DFT results

- Zr3Ge2 (P4/mbm, tetragonal): r2SCAN+D3(BJ) density of states within about 0.4 eV of the Fermi level 0.670 states/eV per atom
- ordered W0.2Mo0.8Rh (P4/mmm, tetragonal), palladium incorporated on the rhodium sublattice (Pd_{Rh}) (site 3 of 3), 10% Pd substitution: r²SCAN density of states within about 0.4 eV of the Fermi level 0.609 states/eV per atom
- Cs2SbOF5 (I4mm, tetragonal), neutral vacant cesium site (Va_{Cs}), 36 atoms/cell: r2SCAN+D4 net spin moment of the cell 1 μB, largest spin moment on one atom 0.280 μB
- AuNbS3 (P21/m), sheet, 1 layer: rVV10 cleavage energy 0.5 J/m²